DFT results

Hf4ZrN4 (space group I4/m, No. 87) | TM | DOS near E_F (about ±0.2 eV): 0.412 states/eV per atom
Zr6WPd (space group I4/mmm, No. 139), in the unit cell of Nb6WPd | r2SCAN | DOS near E_F (about ±0.2 eV): 1.128 states/eV per atom | isotropic shear modulus μ (Hill approximation): 46.74 GPa | VRH Young's modulus: 130.1 GPa | C11: 265.9 GPa | C12: 161.7 GPa | C13: 177.2 GPa
W4NbMo5 (space group P4/mmm, No. 123) | r2SCAN-L (remark: doubtful) | DOS near E_F (about ±0.2 eV): 0.601 states/eV per atom
IrCo4Ni3 (space group P3m1, No. 156) | vdW-DF | DOS near E_F (about ±0.2 eV): 1.249 states/eV per atom | spin polarization P close to the Fermi level: -51.28 % | largest atomic spin magnetic moment: 1.654 μ_B
AlB2-type MgB2 (space group P6/mmm) | GW (G₀W₀@PBE) | DOS near E_F (about ±0.2 eV): 0.222 states/eV per atom | mean Fermi speed: 8.709 10⁵ m/s
Ti3Ni2Si3Ge (space group Cm, No. 8) | HSE06 | DOS near E_F (about ±0.2 eV): 0.280 states/eV per atom
WInOBr4 (space group C2/m, No. 12), biaxially strained by -4.5% in the (100) plane | BEEF-vdW | DOS near E_F (about ±0.2 eV): 0.802 states/eV per atom
NbMoCr3C2 (space group Cm, No. 8) | r2SCAN (remark: doubtful: the average over energy may be far from the value at the Fermi level itself, and can even change the other way) | DOS near E_F (about ±0.2 eV): 0.582 states/eV per atom
In4Sb (space group P-3m1, No. 164) | TM | DOS near E_F (about ±0.2 eV): 0.504 states/eV per atom
ZnNi5 (space group Cmmm, No. 65), ε_[100] = +3%, uniaxial | optB86b-vdW | DOS near E_F (about ±0.2 eV): 1.248 states/eV per atom | spin polarization P close to the Fermi level: -58.95 % | largest atomic spin magnetic moment: 0.419 μ_B
Pt2AuCu2Pd3 (space group C2/m, No. 12) | PBEsol | DOS near E_F (about ±0.2 eV): 0.863 states/eV per atom
NiAs-type AlP (space group P63/mmc) | PBEsol | DOS near E_F (about ±0.2 eV): 0.180 states/eV per atom | mean Fermi speed: 5.731 10⁵ m/s
BaIrGeO6 (space group P312), +1% biaxial strain in the (0001) plane | r2SCAN (remark: doubtful: the average over energy may be far from the value at the Fermi level itself, and can even change the other way) | DOS near E_F (about ±0.2 eV): 0.184 states/eV per atom
K2MoBr5I (space group I4mm, No. 107) | LDA | DOS near E_F (about ±0.2 eV): 0.570 states/eV per atom | spin polarization P close to the Fermi level: 100 % | largest atomic spin magnetic moment: 1.607 μ_B
In4NPBi2 (space group P3m1), at 8 GPa | TM (remark: doubtful) | DOS near E_F (about ±0.2 eV): 0.371 states/eV per atom
ZrSc2Pt3Zn3 (space group Amm2, No. 38) | vdW-DF3-opt1 | DOS near E_F (about ±0.2 eV): 0.752 states/eV per atom
LaCuZnGe2 (space group I-4m2, No. 119), in the unit cell of SrCuZnGe2 | r2SCAN | DOS near E_F (about ±0.2 eV): 0.422 states/eV per atom
Pb2NbO4 (space group I4/mmm, No. 139) | WC | DOS near E_F (about ±0.2 eV): 0.381 states/eV per atom
Fe2Ru4InGa (space group P4/mmm, No. 123) | r2SCAN | DOS near E_F (about ±0.2 eV): 0.889 states/eV per atom | spin polarization P close to the Fermi level: 55.26 % | largest atomic spin magnetic moment: 3.160 μ_B
Sc2Nb2Fe2SiGe3 (space group Cm, No. 8) | r2SCAN | DOS near E_F (about ±0.2 eV): 0.645 states/eV per atom
Ni4GaSn2Sb (space group I4/mmm, No. 139) | HISS (remark: doubtful: the k-mesh, or the interpolation on it, may be too coarse) | DOS near E_F (about ±0.2 eV): 0.453 states/eV per atom
CaYSe2 (space group R-3m, No. 166) | WC | DOS near E_F (about ±0.2 eV): 0.358 states/eV per atom | mean Fermi speed: 6.422 10⁵ m/s
Ti2ZnN MAX phase | LDA | DOS near E_F (about ±0.2 eV): 0.565 states/eV per atom
NbSe (space group P4/nmm) | vdW-DF3-opt2 | DOS near E_F (about ±0.2 eV): 0.955 states/eV per atom